## Sr2Sc (space group R-3m)
PET-MAD-S 1.6 (machine-learned potential) results
elastic tensor component C44: 8.86 GPa
isotropic Poisson ratio (VRH): 0.320
polycrystalline longitudinal sound velocity: 2.914 km s⁻¹
transverse sound velocity v_t of the polycrystalline aggregate: 1.499 km s⁻¹
Debye characteristic temperature from elastic data: 145.9 K

## CdHg2ZnTe4 (space group I-4)
PBEsol results
elastic tensor component C44: 22.53 GPa
isotropic Poisson ratio (VRH): 0.336
polycrystalline longitudinal sound velocity: 3.062 km s⁻¹
transverse sound velocity v_t of the polycrystalline aggregate: 1.521 km s⁻¹
Debye characteristic temperature from elastic data: 159.1 K